Calculated properties

Zr3RuZn2 in I4/mmm (I4/mmm order with 67% unlike pairs) was studied in hybrid DFT (HSE06) (remark: doubtful: it includes the strain energy of another functional's geometry), where its energy relative to the P4/mmm order equals 56.50 meV/atom.

Within HISS, Mg3NbIr4 in I4_1/amd (remark: doubtful: it includes the strain energy of another functional's geometry) is found to have an energy relative to the P4/mmm order of 10.36 meV/atom.